{"formula": "GaN", "case": "complex of a vacancy on the Ga sublattice and Si substituting for Ga, charge -2, C1 symmetry, local vibrational mode: the 4th highest of 6 found about its light atoms, in a phonon gap", "xc": "DFT (r2SCAN)", "remark": "its lab check passed, but had no case like this; the defect has a further local mode, which wasn't calculated", "harmonic vibrational frequency shift on substituting ³⁰Si for the defect's ²⁸Si [cm⁻¹]": -3.4, "change in harmonic vibrational frequency upon ¹⁵N labeling of one ¹⁴N located 1.69 Å from the Si of the defect [cm⁻¹]": -5.0}
{"formula": "GaAs", "case": "complex of O substituting for As and O substituting for As, charge +2, C2v symmetry, local vibrational mode: the 3rd highest of 6, shared by the defect's O and O", "xc": "DFT (r2SCAN)", "Δω_harm (¹⁶O → ¹⁸O at both defect O atoms) [cm⁻¹]": -20.9}
{"formula": "4H-SiC", "case": "complex of F at an interstitial site and Sc substituting for Si, 4H polytype, charge -2, Cs symmetry, local vibrational mode: the 2nd highest of 4, mostly of atoms other than the defect's F", "xc": "DFT (r2SCAN)", "harmonic wavenumber shift on replacing ¹²C with ¹³C at a neighboring site 2.24 Å from the defect F atom [cm⁻¹]": -32.0}